DFT results

Formula	Space group	Case	Method	Result	experiment
MgCdAgInS4	Cm	+1.8% shear strain between [001] and [010]	MS0	photon energy at which the absorption coefficient reaches 10 μm⁻¹ 3.285 eV; R at 589 nm 17.69 %; refractive index at 589 nm 2.437; extinction coefficient κ (λ = 589 nm) 0.170; refractive index at 193 nm 2.211; extinction coefficient κ (λ = 193 nm) 1.272	-
BSe	P-3m1, No. 164	-	rev-vdW-DF2	photon energy at which the absorption coefficient reaches 10 μm⁻¹ 3.194 eV; R at 589 nm 25.76 %; refractive index at 589 nm 3.061; extinction coefficient κ (λ = 589 nm) 0.000; refractive index at 193 nm 2.090; extinction coefficient κ (λ = 193 nm) 2.702	-
CaNiF6	R-3, No. 148	+2.4% (11-20) biaxial strain	PBEsol	photon energy at which the absorption coefficient reaches 10 μm⁻¹ 2.574 eV; R at 589 nm 10.87 %; refractive index at 589 nm 1.975; extinction coefficient κ (λ = 589 nm) 0.108; refractive index at 193 nm 0.719; extinction coefficient κ (λ = 193 nm) 0.015	-
InScB2N4	P3m1	-	r2SCAN	photon energy at which the absorption coefficient reaches 10 μm⁻¹ 3.239 eV; R at 589 nm 21.41 %; refractive index at 589 nm 2.719; extinction coefficient κ (λ = 589 nm) 0.095; refractive index at 193 nm 2.530; extinction coefficient κ (λ = 193 nm) 1.311	-
YGeTaO6	P312	-3% biaxial strain in the (0001) plane, other dimensions held	PBEsol	photon energy at which the absorption coefficient reaches 10 μm⁻¹ 4.478 eV; R at 589 nm 14.61 %; refractive index at 589 nm 2.238; extinction coefficient κ (λ = 589 nm) 0.000; refractive index at 193 nm 2.061; extinction coefficient κ (λ = 193 nm) 0.870	-
Ta2O5	C2/m	at 12 GPa	PBEsol	photon energy at which the absorption coefficient reaches 10 μm⁻¹ 3.291 eV; refractive index at 589 nm 2.572; extinction coefficient κ (λ = 589 nm) 0.010; refractive index at 193 nm 2.004	Ta2O5 (phase not stated) at ambient pressure: refractive index = 2.28 (at 400 nm)
HfSn2PtS8	P3m1, No. 156	(0001) plane strained biaxially by +3.6%, remaining dimensions unchanged	TM	photon energy at which the absorption coefficient reaches 10 μm⁻¹ 1.847 eV; R at 589 nm 33.74 %; refractive index at 589 nm 3.556; extinction coefficient κ (λ = 589 nm) 0.842; refractive index at 193 nm 2.300; extinction coefficient κ (λ = 193 nm) 1.805	-
CdHg3MgSe5	Imm2	at 3 GPa	r2SCAN	photon energy at which the absorption coefficient reaches 10 μm⁻¹ 2.092 eV; R at 589 nm 26.63 %; refractive index at 589 nm 3.049; refractive index at 193 nm 2.082; extinction coefficient κ (λ = 193 nm) 1.617	-
SrBiO3	P21/c	-1.5% biaxial strain in the (010) plane	r2SCAN	photon energy at which the absorption coefficient reaches 10 μm⁻¹ 1.426 eV; R at 589 nm 10.49 %; refractive index at 589 nm 1.613; extinction coefficient κ (λ = 589 nm) 0.617; refractive index at 193 nm 2.191; extinction coefficient κ (λ = 193 nm) 1.249	-
MgCdZnSe3	P63mc	at 3 GPa	HSE06	photon energy at which the absorption coefficient reaches 10 μm⁻¹ 3.879 eV; R at 589 nm 17.11 %; refractive index at 589 nm 2.411; extinction coefficient κ (λ = 589 nm) 0.001; refractive index at 193 nm 2.467; extinction coefficient κ (λ = 193 nm) 1.543	-
ScAl6GaN8	P3m1, No. 156	+1.2% uniaxial deformation along [0001]	DD-RSH-CAM	photon energy at which the absorption coefficient reaches 10 μm⁻¹ 5.807 eV; R at 589 nm 11.76 %; refractive index at 589 nm 2.044; extinction coefficient κ (λ = 589 nm) 0.000; refractive index at 193 nm 2.458; extinction coefficient κ (λ = 193 nm) 0.353	-
coesite (SiO2)	C2/c, No. 15	(100) plane strained biaxially by +2%, remaining dimensions unchanged	GW (G₀W₀@r2SCAN)	photon energy at which the absorption coefficient reaches 10 μm⁻¹ 10.47 eV; R at 589 nm 3.981 %; refractive index at 589 nm 1.498; extinction coefficient κ (λ = 589 nm) 0.000; refractive index at 193 nm 1.571; extinction coefficient κ (λ = 193 nm) 0.000	unstrained SiO2 (coesite, C2/c): refractive index = 1.59 (mean of principal indices)
CdAlF5	Immm, No. 71	-	HSE06	photon energy at which the absorption coefficient reaches 10 μm⁻¹ 8.303 eV; R at 589 nm 2.483 %; refractive index at 589 nm 1.374; extinction coefficient κ (λ = 589 nm) 0.000; refractive index at 193 nm 1.454; extinction coefficient κ (λ = 193 nm) 0.000	-
Hf2ZrSnO8	P-42m	-	DD-PBE0	photon energy at which the absorption coefficient reaches 10 μm⁻¹ 6.148 eV; R at 589 nm 12.49 %; refractive index at 589 nm 2.093; extinction coefficient κ (λ = 589 nm) 0.000; refractive index at 193 nm 2.757; extinction coefficient κ (λ = 193 nm) 0.333	-
CsIF6	R-3m, No. 166	-	TASK	photon energy at which the absorption coefficient reaches 10 μm⁻¹ 5.069 eV; R at 589 nm 4.424 %; refractive index at 589 nm 1.533; extinction coefficient κ (λ = 589 nm) 0.000; refractive index at 193 nm 1.088; extinction coefficient κ (λ = 193 nm) 0.000	-
BaGa4O7	Pmn2_1, No. 31	-	PBE0	photon energy at which the absorption coefficient reaches 10 μm⁻¹ 5.862 eV; R at 589 nm 7.078 %; refractive index at 589 nm 1.725; extinction coefficient κ (λ = 589 nm) 0.000; refractive index at 193 nm 1.993; extinction coefficient κ (λ = 193 nm) 0.217	-
Pb2GeO4	I4/mmm, No. 139	-	PBEsol	photon energy at which the absorption coefficient reaches 10 μm⁻¹ 2.680 eV; R at 589 nm 26.47 %; refractive index at 589 nm 3.119; extinction coefficient κ (λ = 589 nm) 0.003; refractive index at 193 nm 2.240; extinction coefficient κ (λ = 193 nm) 2.048	-
NaCdF3	R3c, No. 161	+1% uniaxial deformation along [11-20]	r2SCAN	photon energy at which the absorption coefficient reaches 10 μm⁻¹ 5.602 eV; R at 589 nm 3.434 %; refractive index at 589 nm 1.455; extinction coefficient κ (λ = 589 nm) 0.000; refractive index at 193 nm 1.615; extinction coefficient κ (λ = 193 nm) 0.262	-
ZnGaSiN3	Cc, No. 9	-	DD-r2SCANH	photon energy at which the absorption coefficient reaches 10 μm⁻¹ 5.927 eV; R at 589 nm 12.67 %; refractive index at 589 nm 2.106; extinction coefficient κ (λ = 589 nm) 0.000; refractive index at 193 nm 2.609; extinction coefficient κ (λ = 193 nm) 0.202	-
Ba2SrIn3Sn3H3	R3, No. 146	-	r2SCAN	photon energy at which the absorption coefficient reaches 10 μm⁻¹ 1.461 eV; R at 589 nm 49.49 %; refractive index at 589 nm 4.966; extinction coefficient κ (λ = 589 nm) 1.933; refractive index at 193 nm 0.725; extinction coefficient κ (λ = 193 nm) 1.782	-
Mg2HgBeTe4	P3m1, No. 156	-	PBEsol	photon energy at which the absorption coefficient reaches 10 μm⁻¹ 2.234 eV; R at 589 nm 28.83 %; refractive index at 589 nm 3.285; extinction coefficient κ (λ = 589 nm) 0.317; refractive index at 193 nm 1.312; extinction coefficient κ (λ = 193 nm) 2.325	-
PbSrPBr	R3m, No. 160	-	MS0	photon energy at which the absorption coefficient reaches 10 μm⁻¹ 2.591 eV; R at 589 nm 26.48 %; refractive index at 589 nm 3.118; extinction coefficient κ (λ = 589 nm) 0.076; refractive index at 193 nm 0.968; extinction coefficient κ (λ = 193 nm) 1.919	-
MgTe	P4_2/mnm, No. 136	-1% uniaxial deformation along [100]	RS-DDH	photon energy at which the absorption coefficient reaches 10 μm⁻¹ 4.349 eV; R at 589 nm 15.30 %; refractive index at 589 nm 2.285; extinction coefficient κ (λ = 589 nm) 0.000; refractive index at 193 nm 2.249; extinction coefficient κ (λ = 193 nm) 2.155	-
Xe	Im-3m	-	HSE06+D3	photon energy at which the absorption coefficient reaches 10 μm⁻¹ 7.993 eV; R at 589 nm 3.276 %; refractive index at 589 nm 1.442; extinction coefficient κ (λ = 589 nm) 0.000; refractive index at 193 nm 1.609; extinction coefficient κ (λ = 193 nm) 0.000	Xe (solid, Fm-3m): refractive index = 1.49 (40 K)
CdSnO3	R-3c, No. 167	-2% (0001) biaxial strain	r2SCAN	photon energy at which the absorption coefficient reaches 10 μm⁻¹ 3.583 eV; R at 589 nm 13.62 %; refractive index at 589 nm 2.170; extinction coefficient κ (λ = 589 nm) 0.007; refractive index at 193 nm 2.351; extinction coefficient κ (λ = 193 nm) 0.589	-
LiCu3ZrTe4	P-43m, No. 215	shear strain of +3.6% between the [001] and [110] directions	r2SCAN	photon energy at which the absorption coefficient reaches 10 μm⁻¹ 2.201 eV; R at 589 nm 34.73 %; refractive index at 589 nm 3.851; extinction coefficient κ (λ = 589 nm) 0.264; refractive index at 193 nm 2.096; extinction coefficient κ (λ = 193 nm) 1.541	-
Ag2AsOF5	Imm2	+2% biaxial strain in the (001) plane	HSE06	photon energy at which the absorption coefficient reaches 10 μm⁻¹ 6.899 eV; R at 589 nm 3.253 %; refractive index at 589 nm 1.440; extinction coefficient κ (λ = 589 nm) 0.000; refractive index at 193 nm 1.558; extinction coefficient κ (λ = 193 nm) 0.085	-
RuO4	C2/c, No. 15	at 1.5 GPa	ωB97X	photon energy at which the absorption coefficient reaches 10 μm⁻¹ 8.647 eV; R at 589 nm 10.25 %; refractive index at 589 nm 1.942; extinction coefficient κ (λ = 589 nm) 0.000; refractive index at 193 nm 2.231; extinction coefficient κ (λ = 193 nm) 0.000	-
β-AgBiSe2	-	at 1.5 GPa	HSE06	photon energy at which the absorption coefficient reaches 10 μm⁻¹ 1.918 eV; R at 589 nm 47.53 %; refractive index at 589 nm 5.292; extinction coefficient κ (λ = 589 nm) 0.868; refractive index at 193 nm 0.975; extinction coefficient κ (λ = 193 nm) 1.566	-
ZnTe	P4_2/mnm, No. 136	shear strain of +1.5% between the [110] and [001] directions	r2SCAN	photon energy at which the absorption coefficient reaches 10 μm⁻¹ 2.928 eV; R at 589 nm 27.52 %; refractive index at 589 nm 3.203; extinction coefficient κ (λ = 589 nm) 0.114; refractive index at 193 nm 1.619; extinction coefficient κ (λ = 193 nm) 2.468	unstrained ZnTe (cubic, F-43m): refractive index = 2.7 (at 10600 nm)
Y2ZnSnO6	C2/m, No. 12	-	TASK	photon energy at which the absorption coefficient reaches 10 μm⁻¹ 5.918 eV; R at 589 nm 9.675 %; refractive index at 589 nm 1.903; extinction coefficient κ (λ = 589 nm) 0.000; refractive index at 193 nm 2.419; extinction coefficient κ (λ = 193 nm) 0.292	-
thortveitite-type Mg2As2O7	C2/m	+1% uniaxial strain along [010]	r2SCAN	photon energy at which the absorption coefficient reaches 10 μm⁻¹ 5.453 eV; R at 589 nm 7.742 %; refractive index at 589 nm 1.771; extinction coefficient κ (λ = 589 nm) 0.000; refractive index at 193 nm 1.995; extinction coefficient κ (λ = 193 nm) 0.410	-